DFT results

GFN1-xTB (tight binding) run on Al₃Ga₃P₄As₂ (Cm), periodic 1/1 multilayer finished: G_H = 34.63 GPa, isotropic Young's modulus in the Voigt–Reuss–Hill (VRH) scheme = 87.59 GPa, maximum phonon frequency at Γ (simulation cell) = 391.8 cm-1, Poisson's ratio (Voigt–Reuss–Hill average) = 0.265, empirically predicted hardness H_V = 5.229 GPa, longitudinal wave speed c_L in a polycrystal = 5.540 km s⁻¹
DFT-PBE run on HfTiZr₂N₄ (P6̄m2), periodic 3/3 multilayer finished: density of states within about 0.4 eV of the Fermi energy = 0.287 states/eV per atom
BLYP run on MgZnCd₂Te₄ (Pmm2), periodic 1/1 multilayer finished: m_h* (harmonic average over directions) = 0.224 m_0
PET-MAD-S 1.6 (machine-learned potential) run on alpha-ThSi2-type lanthanum digermanide finished: atomic volume = 24 Å³/atom
DFT-PBEsol run on zinc-blende AlP (F-43m) finished: unit cell dimension a = 5.471 Å, density = 2.351 g cm⁻³, average nearest-neighbour interatomic distance = 2.369 Å, average distance from P to its 4 nearest neighbors = 2.369 Å; vs observed: a = 5.46 Å (300 K), density 2.4 g/cm³ (cubic, 300 K)
DFT-PBEsol run on HgZnTeSe (R3m) finished: formation enthalpy = -0.3 eV/atom
PBE+D3 run on GaS, sheet finished: calculated minimum vertical band gap = 2.806 eV
MACE-MPA-0 (machine-learned potential) run on NbSSe, two-dimensional (2D) nanosheet (remark: doubtful: it includes the strain energy of another functional's geometry) finished: formation enthalpy = -0.9 eV/atom